* trisilylamine adsorbed on amorphous SiO2 with 4.1 OH per nm², adsorbed as the whole molecule, 0.69 per square nanometre: ωB97M-V//r²SCAN+rVV10 (remark: the same calculation in r2SCAN+rVV10 missed its lab check; one small patch, and a learned potential made the glass; the surface is metastable, as it has a lower form) adsorption energy (negative if bound) -0.78 eV